Compound, Case, Functional, Remark, Adsorption energy E_ads (negative = exothermic) [eV]
H₂O₂/fluorinated α-Al₂O₃(0001) (15.3 bridging F nm⁻²), "coverage 0.73 per nm², intact", ωB97M-V//r²SCAN+rVV10, not checked against measurements, -0.22